First-principles data

Compound & Space group & Case & Functional & Remark & Vertical emission energy if radiative (electron capture at charge +1) [eV] & Vertical photoionization energy (electron release from charge 0) [eV] \\
\hline
monoclinic HfO2 & P21/c & Mo on Hf's site, net spin 1 μB at charge +1 and 2 μB at charge 0 & HISS & such values missed their lab check & 2.56 & 4.76 \\